1. polar orthorhombic (Pca21) ZrO2 with Ba on 6.25% of the cation sites and compensating vacancies on 3.12% of the O sites, clamped to the polar phase's (111) plane at 0% biaxial strain, in its own lowest orientation, one quasi-random Zr30Ba2O62 cell: PBEsol (remark: not checked against measurements) ΔE relative to the polar Pca2_1 film 0.0 meV per formula unit
2. tetragonal (P42/nmc) ZrO2 with Y on 12.5% of the cation sites and compensating vacancies on 3.12% of the O sites, clamped to the polar phase's (001) plane at 0% biaxial strain, in its own lowest orientation, one quasi-random Zr28Y4O62 cell: LDA (remark: the same calculation in r2SCAN+rVV10 missed its lab check; a more distorted form of the stress-free polar phase is lower; the tetragonal cell is distorted, and is tetragonal only on average) ΔE relative to the polar Pca2_1 film -42.6 meV per formula unit